Calculated properties

KTlHg2Cl6 [C2/c, no. 15] | r2SCAN+rVV10 | electric field gradient Vzz at K: -0.31 ×10²¹ V/m² | quadrupole asymmetry parameter for potassium: 0.91 | K NQCC (absolute value): 0.457 MHz | highest ν_NQR(K): 0.258 MHz | electric field gradient Vzz at Tl: -4.74 ×10²¹ V/m² | quadrupole asymmetry parameter for thallium: 0.56
RbCuHgCl4 [P21/m] | r2SCAN+rVV10 | electric field gradient Vzz at Rb: -1.51 ×10²¹ V/m² | quadrupole asymmetry parameter for rubidium: 0.94 | Rb NQCC (absolute value): 4.89 MHz | highest ν_NQR(Rb): 2.78 MHz | electric field gradient Vzz at Cu: 8.74 ×10²¹ V/m² | quadrupole asymmetry parameter for copper: 0.40